Computed values

Within RPBE, the (10-14) surface of Sc2GeSe (space group R-3m) is found to have an adsorption energy of whole H2O in RPBE of -0.58 eV.
Ba2Pt4Ge5 (space group Cmcm, #63) was studied in r²SCAN, where its formation energy equals -0.76 eV/atom.
Within r2SCAN+rVV10, Ba3SrTi4O12 (space group I4mm, #107) is found to have an electrons' distance to the next band at their edge of 0.30 eV, a holes' least distance to the next band, among the states near their edge of 0.10 eV, a hole mass in the lightest direction of 1.04 mₑ, a distance from the holes' edge to the other spin's of 0.00 eV and a holes' distance to the next band at their edge of 0.18 eV.
Sr2VN3 (space group C2/c, #15) was studied in r²SCAN, where its formation energy equals -1.35 eV/atom.
Ce2Co3Ge5 (space group Ibam, #72) was studied in r²SCAN, where its bulk modulus equals 104 GPa.
The (110) surface of Tl3TaSe4 (space group I-43m) was studied in the study of adsorption in HSE06+D4 (starting from r2SCAN+rVV10's structures), where its adsorption energy of H by HSE06+D4 equals 1.57 eV.
Within r²SCAN, LiCo4O8 (space group R-3m) is found to have a bulk modulus of 76 GPa.
Within r²SCAN, K3Au5Pb (space group Imma, #74) is found to have a formation energy of -0.36 eV/atom.
Within HSE, Bi2GaO5 (space group C2/c, #15) is found to have a volume of 15.5 Å³/atom.
Within r²SCAN, Sc3CrO6 (space group R-3, #148) is found to have a bulk modulus of 192 GPa.
Within rVV10, HfTaSe (space group P4/nmm, #129) is found to have a formation energy of -0.69 eV/atom.
SrYF5 (space group C2/c) was studied in r²SCAN, where its magnetic moment equals 0.00 μB/atom.
Within r2SCAN+U+rVV10, Sr2MgTeO6 (space group I4/m, #87) is found to have a magnetic moment of 0.00 μB/atom.
NbCoRu (space group I4mm) was studied in r²SCAN, where its calculated band gap equals 0.00 eV.
scheelite-type CaSeO4 was studied in HSE06 (on a learned potential's structures, which DFT didn't relax again where its forces were small, with any size correction from that potential's own relaxations, and in HSE06's lattice), where its migration barrier for interstitial Cu along the easiest path, by HSE06 equals 0.998 eV.
Sr3Ti2O6 (space group I4/mmm, #139) was studied in r2SCAN+rVV10, where its elongation of the equilibrium shape equals 1, its flatness of the equilibrium shape equals 1.24, its share of the equilibrium shape on its main form of face equals 36 %, its mean surface energy of the equilibrium shape equals 1.108 J/m², its formation energy of a 5 nm particle equals -3.093 eV per atom and its sphericity of the equilibrium shape equals 0.92.
CsCl-type ScZn was studied in r²SCAN, where its density equals 4.96 g/cm³, its energy above competing phases equals -56 meV/atom, its cohesive energy equals 3.16 eV/atom and its states at Fermi level equals 0.75 per eV per atom.
Ba2W2N5 (space group P21/c, #14) was studied in r²SCAN, where its volume equals 20.7 Å³/atom.
Ti12Ga3Ge (space group Pmmm, #47) was studied in r²SCAN, where its shear modulus equals 67 GPa and its Young's modulus equals 170 GPa.
cubic BaPuO3 was studied in r2SCAN+rVV10, where its density equals 8.50 g/cm³, its energy above competing phases equals 47 meV/atom and its cohesive energy equals 6.24 eV/atom. When it is measured, the density is 8.52 g/cm³ (cubic).
Within r²SCAN, Ti32C16N16S (space group Cm, #8) (no spin) is found to have a density of 5.09 g/cm³, a cohesive energy of 6.81 eV/atom and a states at Fermi level of 0.326 per eV per atom.
Within r²SCAN, Ta4AlC3 MAX phase (0001) is found to have an adsorption energy of whole NH3 in r2SCAN of -1.32 eV.
The (110) surface of ZrVMo (space group Imma) was studied in r²SCAN, where its surface energy equals 2.51 J/m2.
Cobalt in an interstitial position in Zn2GaO2N (space group Cmc21, #36) was studied in r2SCAN, against HSE06's band edges, where its defect's deepest level, from the nearer band edge equals 1.03 eV.